Simulation summary

HSE06-D3(BJ)//r²SCAN+rVV10 run on amorphous SiO2 with 1.4 free OH per nm², reaction Si* + 2 BBr3(g) → [2 B in Si's place, with 2 Br adsorbed]* + SiBr4(g) at a top Si atom (originally bonded to 4 O), 1.45 nm² cell (remark: not checked against measurements; a state may be metastable; another Si also takes a fifth neighbour, which the equation doesn't show; one patch of a glass that a learned potential made; the site is in a strained three-membered ring; the surface is metastable, as it has a lower form) finished: reaction energy for the conversion step = -3.57 eV
r²SCAN+rVV10 run on pristine CuO(111) surface, reaction Cu* + TiF4(g) → [1 Ti in Cu's place, with 2 F adsorbed]* + CuF2(g) at a top Cu atom (originally bonded to 3 O), 1.39 nm² cell (remark: not checked against measurements; r2SCAN+rVV10 distorts this crystal's cell) finished: reaction energy for the conversion step = 1.38 eV
RPBE//r²SCAN+rVV10 run on bare Cr2O3(01-12), reaction Cr* + TiF4(g) → [1 Ti in Cr's place, with 1 F adsorbed]* + CrF3(g) at a top Cr atom (originally bonded to 5 O), 1.32 nm² cell (remark: not checked against measurements) finished: reaction energy for the conversion step = 0.93 eV
HSE06-D3(BJ)//r²SCAN+rVV10 run on pristine MgO(100) surface, reaction Mg* + Zn(CH3)2(g) → [1 Zn in Mg's place]* + Mg(CH3)2(g) at a top Mg atom (originally bonded to 5 O), 1.41 nm² cell (remark: not checked against measurements) finished: reaction energy for the conversion step = 3.02 eV
HSE06-D3(BJ)//r²SCAN+rVV10 run on clean bixbyite Y₂O₃(111), reaction Y* + SiBr4(g) → [1 Si in Y's place, with 1 Br adsorbed]* + YBr3(g) at a top Y atom (originally bonded to 5 O), 1.94 nm² cell (remark: not checked against measurements) finished: reaction energy for the conversion step = -2.28 eV
rev-vdW-DF2//r²SCAN+rVV10 run on pristine CoO(100) surface, reaction Co* + MoF6(g) → [1 Mo in Co's place, with 4 F adsorbed]* + CoF2(g) at a top Co atom (originally bonded to 5 O), 1.42 nm² cell (remark: not checked against measurements; its electronic state is in doubt; the new atom lies far from the old one's site) finished: reaction energy for the conversion step = -0.87 eV
rev-vdW-DF2//r²SCAN+rVV10 run on bare rutile-phase SnO₂(110) slab, reaction Sn* + GeCl4(g) → [1 Ge in Sn's place]* + SnCl4(g) at a top Sn atom (originally bonded to 5 O), 1.29 nm² cell (remark: not checked against measurements; sensitive to the slab's thickness) finished: reaction energy for the conversion step = 0.05 eV
HSE06-D3(BJ)//r²SCAN+rVV10 run on bare rutile-phase TiO₂(110) slab, reaction Ti* + 2 GaCl3(g) → [2 Ga in Ti's place, with 2 Cl adsorbed]* + TiCl4(g) at a top Ti atom (originally bonded to 5 O), 1.15 nm² cell (remark: not checked against measurements; sensitive to the slab's thickness; the new atom lies far from the old one's site) finished: reaction energy for the conversion step = -1.11 eV